Simulation summary

Crystal; Space group; System; Method; Result
HfS2; R-3m; at 0.5 GPa; vdW-DF2; calculated smallest direct gap 1.934 eV
In3Cd3P3Se2S; Cm, #8; pressure: 1.5 GPa; r2SCAN meta-GGA; volume 26.0 Å³ per atom
AlGa4P4As; Imm2, #44; -; BEEF-vdW; formation energy -0.45 eV per atom
RhPt2Sn; P4/mmm; +2.4% uniaxial strain along [110]; HSE06 hybrid DFT; calculated band gap 0.00 eV
Zr3TaC2N2; P-6m2, #187; -; DFT-LDA; density of states within about 0.2 eV of the Fermi level 0.367 states/eV per atom
AlB5N6; P3m1, #156; (0001) biaxial strain, ε∥ = +2.25%, ε⊥ = 0; HSE06 hybrid DFT; calculated smallest direct gap 6.743 eV
AlInB2N4; Pm, #6; -; PET-MAD-S 1.6 (machine-learned potential); lowest optical phonon at the zone centre (negative if imaginary) 147.6 cm⁻¹
AlGa2SbAs2; C222, #21; -; r2SCAN+SOC; formation energy 0.05 eV per atom